Simulation summary

Compound, Symmetry, Theory, Result
BiCrHfO₆, P4₂nm, r2SCAN+U, largest magnetic moment from the spin density integrated over an atomic sphere 2.41 μ_B; total energy of the lowest non-AM ordering minus that of the lowest AM ordering -0.6 meV per magnetic atom
Sc₂GeP, Cmcm, r²SCAN, Im ε_inter at ħω = 0.5 eV 21; Im ε_inter at ħω = 0.75 eV 17; Im ε_inter at ħω = 1 eV 13; Im ε_inter at ħω = 1.25 eV 13; Im ε_inter at ħω = 1.5 eV 14; Im ε_inter at ħω = 2 eV 14
MnTiS₃, R3̄, r²SCAN, bulk modulus 79 GPa
Mg₃HfCu₈, P3m1, r²SCAN, electronic density of states N(EF) with SO coupling 0.50 per eV per atom; cohesive energy with SOC 3.66 eV/atom
MgAuAl, P6̄2m, r²SCAN, Al quadrupolar coupling magnitude 2.01 MHz; highest Al NQR frequency 0.536 MHz
CsCl-type MnNi, -, r2SCAN + SOC, spin-only magnetisation 2.25 T
CsK2Au3P2, R-3m, r2SCAN+rVV10 shifted to the HSE06 gap, RI at 589 nm (polarization ⊥ c) 4.01; index of refraction along c at a wavelength of 589 nm 3.05
SrCa₂Rh₆P₆, Immm, r²SCAN, unscreened free-carrier plasma energy ħω_p 2.56 eV; lowest principal unscreened plasma frequency 2.20 eV; energy of the lowest plasmon mode 18.05 eV; absorptance averaged over the solar spectrum in the opaque limit 47 %; fraction of daylight transmitted by a 10-nm-thick film 36 %; width of the hyperbolic region 0.00 eV
Gd₆AmO₁₂, R3̄, r²SCAN, enthalpy of formation -3.46 eV/atom
Cs₂Y₂PuS₆, C2/m, r2SCAN+rVV10 shifted to the HSE06 gap, index of refraction at 589 nm almost perpendicular to the ab-plane 2.09; refractive index at 589 nm in a direction 30° from the a axis 2.30; real part of the refractive index at 589 nm with the electric field 30° off the b axis 2.35
Rh₂MoIn, P4/mmm, r²SCAN, unscreened free-carrier plasma energy ħω_p 5.65 eV; energy of the lowest plasmon mode 11.93 eV; Q_LSP (−ε′/ε″) at 633 nm 0.07; absorptance averaged over the solar spectrum in the opaque limit 36 %; fraction of daylight transmitted by a 10-nm-thick film 17 %; width of the hyperbolic region 0.00 eV
MgPd8As2, Cm, r²SCAN, average QTAIM atomic volume of Mg 5.8 Å3; average QTAIM atomic volume of Pd 17.1 Å3; average QTAIM atomic volume of As 14.2 Å3
LaMg₂Ga₆, P6/mmm, r²SCAN, enthalpy of formation -0.28 eV/atom
Sc₆Sb₅Se, C2/m, r²SCAN, average QTAIM atomic volume of Sc 12.2 Å3; average QTAIM atomic volume of Sb 38.0 Å3; average QTAIM atomic volume of Se 32.1 Å3
Rb2KSbF6, R3, r²SCAN, conduction-band effective mass 2.50 m₀
Sr₃Ni₄Si₄, Immm, r²SCAN, V/N 18.8 Å³/atom
C₂₆H₂₄Cl₂CoN₄O₈, P1̄, r2SCAN+rVV10, site-averaged Co spin moment (incl. induced contributions) 3 μ_B
HfZr2IrAu2Al3, Amm2, r²SCAN, ρ × λ (worst axis) 54.9 ×10⁻¹⁶ Ω m²
Y₈GaSn₂, C2/m, r²SCAN, mean Bader charge on yttrium atoms 0.95 e; mean Bader charge on gallium atoms -2.70 e; mean Bader charge on tin atoms -2.47 e
K₂Cu₂Cl₅, Ima2, r2SCAN+U+rVV10, spontaneous magnetization 0.035 T; degree of spin polarisation at the Fermi energy -80 %
Sr₂CaRhO₆, P2₁/c, r²SCAN, Ca quadrupolar coupling magnitude 0.358 MHz; highest Ca NQR frequency 0.073 MHz; Vzz(Rh) 0.82 ×10²¹ V/m²; Rh-site field-gradient asymmetry parameter 0.86
CaPdGa₃, I4mm, r²SCAN, "width of the hyperbolic region 0.00 eV; mean ε2 over 800–2500 nm (interband only, no Drude term) 31"
Na2HfSe2S, C2/m, r²SCAN, Vzz(S) -1.64 ×10²¹ V/m²; S-site field-gradient asymmetry parameter 0.07; S quadrupolar coupling magnitude 2.74 MHz; highest S NQR frequency 1.37 MHz
Ni8Ge2Si, C2/m, r²SCAN, Ni–Ge nearest-neighbor distance 2.31 Å; Ni–Si nearest-neighbor distance 2.32 Å
BaAg2Al, P63/mmc, r²SCAN, enthalpy of formation -0.26 eV/atom
CrPd₆Sn, P4/mmm, r2SCAN + SOC, anisotropy constant K 0.31 MJ/m³; anisotropy energy E_ani 0.24 meV per magnetic atom
NiOBr, P4/nmm, r2SCAN+U+rVV10, unscreened free-carrier plasma energy ħω_p 6.09 eV; lowest principal unscreened plasma frequency 0.06 eV; energy of the lowest plasmon mode 3.56 eV; width of the transparency window above the plasmon 0.16 eV; Q_LSP (−ε′/ε″) at 633 nm 8.5; absorptance averaged over the solar spectrum in the opaque limit 33 %
Cs₂SbI₅, I4mm, r²SCAN, "bandgap (r2SCAN, SOC not included) 2.22 eV"
americium trichloride, P6₃/m, HSE06, calculated bandgap energy 2.70 eV
Nb₄WGe₃, I4/mcm, r²SCAN, Nb-4d N(EF) per eV per Nb atom 0.82; W-5d N(EF) per eV per W atom 0.74; Ge-4s N(EF) per eV per Ge atom 0.014; Ge-4p N(EF) per eV per Ge atom 0.13
Ti₂WCu, Fm3̄m, r²SCAN, plasma frequency 4.54 eV; root-mean-square Fermi velocity 4.01 ×10⁵ m/s; ρ0 × λ 9.64 ×10⁻¹⁶ Ω m²
AlV4Se8, F-43m, r²SCAN, spontaneous magnetization 0.22 T; degree of spin polarisation at the Fermi energy -80 %